NaV4O8 in P-1, element: Na by r2SCAN+U -> average deinsertion voltage Vav (100% of Na removed) 2.86 V